Simulation summary

transition-state theory on optB88-vdW//r2SCAN+rVV10 run on bare Si0.5Ge0.5(100), with buckled dimers (p(2×2)), reaction Si3H8 → SiH(SiH3)2* + H*, 1.22 nm² cell, gas at 10 Pa (remark: r2SCAN+rVV10 missed its lab check on sticking probabilities; a lower path may exist; one random arrangement of the alloy) finished: log10 of the net rate per site in s⁻¹ at 150 °C, ignoring competing reactions = 3.3, log10 of the net rate per site in s⁻¹ at 250 °C, ignoring competing reactions = 2.5, log10 of the net rate per site in s⁻¹ at 350 °C, ignoring competing reactions = 1.9, log10 of the net rate per site in s⁻¹ at 450 °C, ignoring competing reactions = 0.9
transition-state theory on optB88-vdW//r2SCAN+rVV10 run on hydroxylated hexagonal La2O3(0001), with 10.0 OH per nm², reaction O-H* + Ru(EtCp)2 → O-Ru(EtCp)* + EtCpH (Ru(EtCp)2 = bis(ethylcyclopentadienyl)ruthenium), 1.20 nm² cell, gas at 10 Pa (remark: r2SCAN+rVV10 missed its lab check on sticking probabilities; the slab has a lower form; the surface has many forms, and lower ones may exist) finished: log10 of the net rate per site in s⁻¹ at 150 °C, ignoring competing reactions = -14.0, log10 of the net rate per site in s⁻¹ at 250 °C, ignoring competing reactions = -11.6, log10 of the net rate per site in s⁻¹ at 350 °C, ignoring competing reactions = -10.0, log10 of the net rate per site in s⁻¹ at 450 °C, ignoring competing reactions = -8.8
transition-state theory on rev-vdW-DF2//r2SCAN+rVV10 run on bare Cu(111), reaction Ru(PhEt)(Et-chd) → Ru(PhEt)* + Et-chd* (Ru(PhEt)(Et-chd) = (1-ethyl-1,4-cyclohexadiene)(ethylbenzene)ruthenium) at a full inhibitor layer of acetylacetone (enol) (bound by Hacac → C5H7O2* + ½ H2; 2.7 per nm²), 1.48 nm² cell, gas at 10 Pa (remark: not checked against measurements; a by-product's leaving isn't counted; a spectator ligand has slipped on or left its metal; an unconfirmed saddle; the inhibitors move aside, over an unknown barrier; with estimated vibrations) finished: log10 of the net rate per site in s⁻¹ at 150 °C, ignoring competing reactions = -24.9, log10 of the net rate per site in s⁻¹ at 250 °C, ignoring competing reactions = -20.1, log10 of the net rate per site in s⁻¹ at 350 °C, ignoring competing reactions = -16.7
transition-state theory on rev-vdW-DF2//r2SCAN+rVV10 run on Ru(101̄0) (clean surface), reaction [C6H6N]* + MoCl5 → Cl* + [C6H6N]MoCl4* at a full inhibitor layer of aniline (bound by aniline → C6H6N* + ½ H2; 3.3 per nm²), 0.92 nm² cell, gas at 10 Pa (remark: not checked against measurements; each molecule is taken to wait as the bound ion; its electronic state is in doubt; r2SCAN+rVV10's magnetism here may be an artefact; with estimated vibrations) finished: log10 kr (reverse reaction, kr in s⁻¹) at 400 °C = 9.6
transition-state theory on optB88-vdW//r2SCAN+rVV10 run on bare RuO₂(110) surface, tetrakis(dimethylamido)hafnium adsorbed, 1.18 nm² cell, gas at 10 Pa (remark: not checked against measurements; its electronic state is in doubt; r2SCAN+rVV10's magnetism here may be an artefact) finished: log10 of the equilibrium site occupancy (fraction of sites) by the intact molecule at 250 °C, neglecting reactions = 0.0
optB88-vdW//r2SCAN+rVV10 run on bare TiN(100) surface, reaction C4H10O3P* + H2O → BuPO3H2 + OH* at a full inhibitor layer of butylphosphonic acid (bound by BuPO3H2 → PC4H10O3* + ½ H2; 5.6 per nm²), 1.78 nm² cell (remark: r2SCAN+rVV10 missed its lab check on layers' densities and losses; a higher saddle may lie on the way) finished: saddle-point energy relative to the isolated reactants = 1.61 eV
optB88-vdW//r2SCAN+rVV10 run on amorphous MoO₃ with 4.1 × 10¹⁴ OH/cm² (model of Mo native oxide), reaction Ru(tmm)(CO)3 → Ru(tmm)(CO)2* + CO (Ru(tmm)(CO)3 = tricarbonyl(trimethylenemethane)ruthenium) at a full inhibitor layer of bis(dimethylamino)dimethylsilane (bound by SiMe2(NMe2)2 + H* → SiC4H12N* + C2H7N; 2.0 per nm²), 1.46 nm² cell (remark: not checked against measurements; a structure isn't fully relaxed; from a constrained structure, not a true saddle; one patch of a glass that a learned potential made) finished: saddle-point energy relative to the isolated reactants = 1.10 eV, activation barrier from the adsorbed state = 1.86 eV, transition-state energy difference between the inhibited and uninhibited surfaces (inhibited − uninhibited, each at its best site) = 0.62 eV
RPBE//r2SCAN+rVV10 run on bare W(110), reaction MoO2Br2 → MoO2Br* + Br*, 1.13 nm² cell (remark: not checked against measurements) finished: reaction energy before product desorption, relative to the separated reactants = -3.41 eV